Crystal & Space group & System & Functional & Remark & Result \\
\hline
Y$_{2}$IrNi & Fm$\bar{3}$m & (110) surface, film thickness 7.1 Å & PBEsol & - & D(E) averaged from about 0.2 eV below to about 0.2 eV above E$_{F}$ 0.673 states/eV per atom \\
Mg$_{2}$Zn$_{5}$FeSe$_{4}$Te$_{4}$ & Cm & close dopant pair & HSE06 & - & calculated largest gap near E$_{F}$ 1.636 eV; calculated HOMO-LUMO energy gap ΔE$_{HL}$ 1.636 eV; total magnetic moment per cell 8 Bohr magnetons; maximum spin magnetic moment on a single atom 3.620 Bohr magnetons \\
TiSn$_{2}$PtSe$_{8}$ & P1 & neutral missing Se atom (v$_\text{Se}$) (site 3 of 8), vs. pure elements, 24 atoms/cell & PET-OMat-S (machine-learned potential) & doubtful: it includes the strain energy of another functional's geometry & energy of formation 0.79 eV \\
CdSiSb$_{2}$ & I$\bar{4}$2d & (110) surface, film thickness 6.7 Å & HISS & - & conduction band minimum below the vacuum level 4.66 eV \\
tantalum disulfide & - & As-for-S substitution (As$_\text{S}$) in a sheet, x_As = 12.5% & r2SCAN & doubtful: the cells may differ in a second way, such as a distortion that only some of them made, so their differences needn't come from the stated change & WF 5.99 eV \\
In5NP4 & I-4 & neutral N-on-P antisite, 30-atom cell & HSE06 & - & calculated largest gap near E$_{F}$ 0.605 eV; calculated HOMO-LUMO energy gap ΔE$_{HL}$ 0.605 eV \\
Sr$_{5}$MgIn$_{4}$ & P4/mmm & - & PBEsol & - & formation energy per atom -0.38 eV atom⁻¹ \\
Nb$_{2}$MoSi$_{2}$ & P4/mbm & - & PBEsol & - & elastic constant C$_{33}$ 307.2 GPa; elastic constant C$_{44}$ 154.3 GPa; Poisson's ratio from the Hill-averaged bulk and shear moduli 0.254; v$_{L}$ (polycrystal) 7.240 km/s; v$_{t}$ (polycrystal) 4.155 km/s; θ$_{D}$ from the mean sound velocity 556.1 K \\
Li2SrSnSe4 & I-42m & Mg substituting for Li, 1 in 8 & PET-OMAD-S (machine-learned potential) & - & substitutional energy 0.09 eV \\
Na$_{2}$YTlBr$_{6}$ & R3 & Pb-for-Tl substitution (Pb$_\text{Tl}$), sublattice concentration 1/4 & HSE06 & doubtful: a label or description may not fit the structure that was computed & avg. dopant–NN distance (6 neighbors) 3.629 angstrom \\
full-Heusler HfNi$_{2}$Sn & Fm$\bar{3}$m & Sc-for-Hf substitution (Sc$_\text{Hf}$), sublattice concentration 1/8 & PBEsol & - & substitutional energy -0.36 eV \\
Mg$_{3}$Y$_{3}$RhPd$_{2}$ & P$\bar{6}$2m & (10$\bar{1}$0) surface, film thickness 6.3 Å & PBEsol & - & E$_{surf}$ 1.24 J/m2 \\